{"compound": "WTiC2", "space_group": "P6_3/mmc", "system": "H_i defect", "method": "DFT-r2SCAN", "change in total magnetization of the cell upon insertion of one H atom [μB]": 0.00}
{"compound": "LiAlSn2F12", "space_group": "P-1", "method": "DFT-r2SCAN", "mean atomic volume [Å³/atom]": 12}
{"compound": "Zn3Mn4N8", "space_group": "P3m1", "method": "DFT-r2SCAN", "mean atomic volume [Å³/atom]": 10}
{"compound": "(10-1) V3ScO9 surface", "space_group": "C2/m", "system": "on: anion", "method": "r2SCAN+U", "adsorption energy of atomic hydrogen on a surface anion [eV]": -1.23}
{"compound": "Y2AsN", "space_group": "Pnma", "method": "DFT-r2SCAN", "G-modulus [GPa]": 58, "tensile modulus [GPa]": 138}
{"compound": "ordered Hg0.3Zn0.7SiAs2", "space_group": "C2", "method": "DFT-r2SCAN", "magnetic moment per atom [μB/atom]": 0.0}
{"compound": "CuPt14Ge", "space_group": "P-1", "method": "DFT-r2SCAN", "enthalpy of formation [eV/atom]": -0.1}
{"compound": "Al2Si2O7", "space_group": "P-1", "method": "DFT-r2SCAN", "enthalpy of formation [eV/atom]": -3.1, "experimental value": "Al2Si2O7 (phase not stated): formation enthalpy -3.026 eV/atom (298 K)"}
{"compound": "V5MnBeSi", "space_group": "Pmm2", "method": "DFT-r2SCAN", "enthalpy of formation [eV/atom]": -0.3}
{"compound": "gold dioxide", "space_group": "P4_2/mnm", "method": "r2SCAN+rVV10", "magnetic moment per atom [μB/atom]": 0.0}
{"compound": "Al3Fe2Si3", "space_group": "P2_1/c", "method": "DFT-r2SCAN", "magnetic moment per atom [μB/atom]": 0.0}
{"compound": "Zn2Mg4As2Te3", "space_group": "P6_3/mmc", "method": "r2SCAN+rVV10", "enthalpy of formation [eV/atom]": -0.7}